DFT results

r²SCAN+rVV10 predicts that the band of the N-C stretch of CH3 bonded to N (mixed with the skeletal bend at Hf bonded to three N and two O; N-C stretch of CH2 bonded to C and N; one mode per cell) at the reacting site after the step O-H* + Hf(NEtMe)4 → O-Hf(NEtMe)3* + HNEtMe on α-cristobalite SiO2(101) slab bearing 4.9 single silanols (≡Si-OH) per square nanometer of surface (1.6 nm² cell) (remark: not checked against measurements; the product may have lower forms) has an IR intensity per cell with the field normal to the surface of 13 km/mol.
PBEsol predicts that the band of the rock of CH3 bonded to N (mixed with the rock of CH3 bonded to C; the lower in wavenumber of 2 such; 4 modes per cell) at the reacting site after the step O-H* + Hf(NEtMe)4 → O-Hf(NEtMe)3* + HNEtMe on (OH + H)/Si(100)-(2×1) with one pair on every dimer and all pairs oriented alike along the row (1.2 nm² cell) (remark: not checked against measurements; the product may have lower forms) has an IR intensity per cell with the field normal to the surface of 0.7 km/mol.